Calculated properties

crystal; case; theory; remark; result
oxygen vacancy near the GeO2/Ge(110) interface; 0.3 Å from interface 1 in a-GeO2, coordinated by 2 Ge; HSE06; "one site in one model; one charge is only metastable; the carrier is trapped on other atoms nearby; a charge may be bound only by the small cell; this method missed its lab check; includes rebonding"; "vertical level above valence band of Ge (charge -1 to -2) 1.03 eV; relaxation energy after the vertical transition (charge -1 to -2) 1.44 eV; mass-weighted displacement ΔQ between the charge states (-1/-2) 21.9 amu^½ Å"
a Ge vacancy near the interface of HfO2 on Ge(001); 3.2 Å into the Ge from interface 1, the upper (001) face of Ge against HfO2, at a site bonded to 4 Ge; HSE06; "one site in one model; one charge is only metastable; includes a wider rearrangement of the stack; an unsure charge correction; this method missed its lab check"; "vertical level above valence band of Ge (charge +3 to +2) 0.17 eV; relaxation energy after the vertical transition (charge +3 to +2) 0.19 eV; vertical level above valence band of Ge (charge +2 to +3) -0.23 eV; relaxation energy after the vertical transition (charge +2 to +3) 0.22 eV; mass-weighted displacement ΔQ between the charge states (+3/+2) 4.8 amu^½ Å"